rev-vdW-DF2 gives SiCl2I adsorbed on the Co/Si-terminated CoSi2(110) surface (remark: some starts fell apart, so it may be short-lived) a net Bader charge of the adsorbate of -0.10 e, a work function shift on adsorption at 1 adsorbate per 1.21 nm² of 0.26 eV and a highest unscaled harmonic adsorbate frequency ω_max of 502 cm-1.

DFT-HSE06 gives a Hf atom (bonded to 6 O at 2.04 to 2.23 Å; 4.7 Å into the amorphous HfO2 from the SiO2/HfO2 interface nearest the channel's lower face) in a stack of La-doped HfO2/SiO2/Si(001) (remark: one small model of the interface) a q_Hf (IAO, ground state) of 1.59 e.